Simulation summary

With LDA, we obtain for a neutral Nb vacancy in TiNb2Ge6 (titanium niobium germanide) [C222, No. 21] (vs. pure elements, 36 atoms/cell) (remark: doubtful: it includes the strain energy of another functional's geometry) a formation energy of 3.26 eV. Calculations on a substitutional Sn impurity at the In site in Mg2Pd9In intermetallic [P4/mmm, No. 123] (1 out of 4) with r2SCAN yield an energy of substitution of -0.06 eV. With r2SCAN, we obtain for a neutral Nb vacancy (site 4 of 4) in Nb2MoAlC2 (niobium molybdenum aluminum carbide) [P3m1, No. 156] (supercell size: 48 atoms) an average outward relaxation of the first-neighbor shell around the defect of 0.043 Å. Calculations on the (100) facet of FeIrPt6 intermetallic [I4/mmm, No. 139] (slab thickness = 9.6 Å) with LDA yield a workfunction of 5.73 eV. Calculations on IrAgPtNiAl4 [Amm2] with r2SCAN yield a ΔE_f of -0.65 eV atom⁻¹. Calculations on a substitutional As impurity at the Ge site in Sc4Ru7Ge6 (scandium ruthenium germanide) [Im-3m, No. 229] (1 out of 12) with r2SCAN yield a density of states within about 0.4 eV of the Fermi energy of 0.689 states/eV per atom. With HSE06, we obtain for a neutral Hf self-interstitial in MgHfPt2Bi2 intermetallic [Fdd2, No. 43] (supercell size: 24 atoms) a theoretical gap between the highest occupied and lowest unoccupied levels of 0.000 eV. Calculations on Zr2N (zirconium nitride) [P-3m1, No. 164] with HSE06 yield a density of states within about 0.2 eV of the Fermi energy of 0.685 states/eV per atom and an average band velocity magnitude at E_F of 3.342 10⁵ m/s. Calculations on a neutral Bi-on-Au antisite in SrAuBi [F-43m] (24-atom cell, from the pure elements) with PET-MAD-S 1.6 (machine-learned potential) yield a formation energy of 1.52 eV. With PBEsol, we obtain for the (100) facet of CrIr intermetallic [Pmma, No. 51] (slab thickness = 12.5 Å) a specific surface energy of 2.89 J m-2. With PBEsol, we obtain for In2CdGeAs4 [I-42m, No. 121] a volume of 26.5 Å^3/atom. With MACE-MPA-0 (machine-learned potential), we obtain for Rb4GeO4 [P-1, No. 2] a ΔE_f of -1.71 eV atom⁻¹. Calculations on Ca6PdBi2 intermetallic [P-62m, No. 189] with HSE06 yield a theoretical bandgap energy of 0.00 eV. With SevenNet-0 (machine-learned potential), we obtain for a substitutional P impurity at the Se site (site 3 of 3) in La6GeSe5 [C2/m, No. 12] (1 out of 15) an energy of substitution of 0.54 eV. Calculations on Ta3Sn [Pm-3n] with HSE06 yield a density of states within about 0.4 eV of the Fermi energy of 0.810 states/eV per atom. With r2SCAN, we obtain for a substitutional Ba impurity at the Ca site in CaHfPd6 intermetallic [P4/mmm, No. 123] (1 out of 4) a unit-cell edge length a of 4.062 Å, a lattice parameter c of 8.142 Å, a doped-site bond distance d_avg, averaged over the 12 nearest neighbours of 3.001 Å and a relative variation of the volume per atom of 2.078 %. Calculations on the (100) facet of Sr2Sb (strontium antimonide) [I4/mmm, No. 139] (slab thickness = 9.9 Å) with EV93 yield a theoretical bandgap energy of 0.00 eV. Calculations on Fe3Al2Si3 (iron aluminum silicide) [P-1, No. 2] with r2SCAN yield a ΔE_f of -0.30 eV atom⁻¹. With HSE06, we obtain for Ge substituting for Sn in Pd6SnBi2 [Cm] (1 in 4) an energy of substitution of 0.77 eV. With HSE06, we obtain for Bi substituting for Te in MgCd3Se2Te2 [Cmm2] (1 in 8) (remark: doubtful) a theoretical maximum gap around the Fermi energy of 0.652 eV. Calculations on the (100) facet of HfRh2Al5 intermetallic [I4/mmm, No. 139] (slab thickness = 8.1 Å) with HSE06 yield a theoretical bandgap energy of 0.00 eV. With r2SCAN, we obtain for a neutral W-on-Ti antisite (14-fold site) in Ti3W [Cmcm] (32-atom cell) (remark: doubtful: a label or description may not fit the structure that was computed) an average outward relaxation of the first-neighbor shell around the defect of -0.027 Å. Calculations on Sn6Ti3S6P2Se10 [Cm, No. 8] (intermediate pair) with rVV10 yield a density of states within about 0.4 eV of the Fermi energy of 0.447 states/eV per atom and a pair interaction energy (negative = attractive) of -0.172 eV. With r2SCAN, we obtain for a neutral Ge vacancy (site 2 of 2) in Y8Ge5S [I-4, No. 82] (supercell size: 28 atoms) a density of states within about 0.4 eV of the Fermi energy of 0.739 states/eV per atom.